First-principles data

When a manganese cluster of 3 atoms on Ru(0001) precovered with a complete H layer in fcc threefold hollows (lowest-energy non-flat-lying structure) is calculated with r²SCAN+rVV10, the shortest Mn-Mn distance in the cluster is 2.60 Å, the shortest adsorbate–H(surface) distance is 1.92 Å, the total Bader charge of the cluster is 1.35 e, the Hirshfeld net spin population N↑ − N↓ of the cluster is 4.6 μ_B and the adhesion energy from a single-point free-cluster reference at the supported geometry (positive if bound) is 5.42 eV.
When a supported Mn_6 cluster on bare TaC(100) (most stable horizontal arrangement) is calculated with r²SCAN+rVV10, the shortest Mn-Mn distance in the cluster is 2.78 Å, the shortest adsorbate–C(surface) distance is 2.04 Å, the total Bader charge of the cluster is 1.70 e, the Hirshfeld net spin population N↑ − N↓ of the cluster is 0.0 μ_B and the adhesion energy from a single-point free-cluster reference at the supported geometry (positive if bound) is 12.95 eV.
When Mn_3/θ-TaN(0001) with 1 ML NH occupying the next N sites (lowest-energy non-flat-lying structure) is calculated with GGA-PBEsol (remark: an idealized termination), the shortest Mn-Mn distance in the cluster is 2.32 Å, the shortest adsorbate–N(surface) distance is 1.90 Å, the total Bader charge of the cluster is 1.25 e, the Hirshfeld net spin population N↑ − N↓ of the cluster is 0.4 μ_B and the adhesion energy from a single-point free-cluster reference at the supported geometry (positive if bound) is 5.56 eV.
When a 2-atom Mn cluster on bare Si(100), with buckled dimers (p(2×2)) (lowest heaped or upright form) is calculated with r²SCAN+rVV10 (remark: may include a change of the surface itself; an atom lies within the surface), the shortest Mn-Mn distance in the cluster is 2.58 Å, the shortest adsorbate–Si(surface) distance is 2.46 Å, the total Bader charge of the cluster is 1.22 e, the Hirshfeld net spin population N↑ − N↓ of the cluster is 8.3 μ_B and the adhesion energy from a single-point free-cluster reference at the supported geometry (positive if bound) is 4.81 eV.
When a 2-atom Mn cluster on monolayer MoSe2 (lowest heaped or upright form) is calculated with r²SCAN+rVV10, the shortest Mn-Mn distance in the cluster is 2.41 Å, the shortest adsorbate–Se(surface) distance is 2.32 Å, the total Bader charge of the cluster is 0.78 e, the Hirshfeld net spin population N↑ − N↓ of the cluster is 1.7 μ_B and the adhesion energy from a single-point free-cluster reference at the supported geometry (positive if bound) is 1.18 eV.
When the Mn_n cluster (n = 3) adsorbed on a 1T-phase HfS2 monolayer (most stable horizontal arrangement) is calculated with r²SCAN+rVV10 (remark: its magnetic state differs between methods; the flat form isn't level), the shortest Mn-Mn distance in the cluster is 2.62 Å, the shortest adsorbate–S(surface) distance is 2.25 Å, the total Bader charge of the cluster is 2.05 e, the Hirshfeld net spin population N↑ − N↓ of the cluster is 3.3 μ_B and the adhesion energy from a single-point free-cluster reference at the supported geometry (positive if bound) is 4.71 eV.
We ran r²SCAN+rVV10 on a cluster of 5 manganese atoms on hydroxylated monoclinic HfO2(-111) with terminal and bridging OH densities of 2.3 and 2.3 per nm² (most stable horizontal arrangement) and found that its shortest Mn-Mn distance in the cluster is 2.49 Å, its shortest adsorbate–O(surface) distance is 2.04 Å, its total Bader charge of the cluster is 1.35 e, its Hirshfeld net spin population N↑ − N↓ of the cluster is 4.9 μ_B and its adhesion energy from a single-point free-cluster reference at the supported geometry (positive if bound) is 5.12 eV.